[r2SCAN+rVV10 with HSE06 band edges] molybdenite (molybdenum disulphide) (P63/mmc), iridium-on-molybdenum substitution, at the chemical potential limit most favorable to the defect: formation energy (charge +3, Fermi level at VBM) = 3.02 eV, formation energy (charge +2, Fermi level at VBM) = 2.85 eV, formation energy (charge +1, Fermi level at VBM) = 2.44 eV, formation energy (charge 0, Fermi level at VBM) = 3.01 eV, formation energy (charge -1, Fermi level at VBM) = 3.85 eV, formation energy (charge -2, Fermi level at VBM) = 5.34 eV
[r2SCAN with HSE06 band edges] argyrodite-type Ag7TaS6 (Pc), silver on the tantalum site, at the chemical potential limit most favorable to the defect: formation energy (charge -4, Fermi level at VBM) = 7.44 eV
[r2SCAN with HSE06 band edges] gallium aluminum nitride (Ga2AlN3) (Imm2), nitrogen on the gallium site, at the chemical potential limit most favorable to the defect: formation energy (charge +2, Fermi level at VBM) = 6.22 eV, formation energy (charge +1, Fermi level at VBM) = 6.95 eV, formation energy (charge 0, Fermi level at VBM) = 9.15 eV, formation energy (charge -1, Fermi level at VBM) = 11.36 eV, formation energy (charge -2, Fermi level at VBM) = 15.06 eV
[r2SCAN+rVV10 with HSE06 band edges] CdZn4Te4S (Imm2), sulfur on the tellurium site, 4d (0, 0.1, 0.3), growth limit minimizing the defect's ΔH_f: formation energy (charge 0, Fermi level at VBM) = 0.36 eV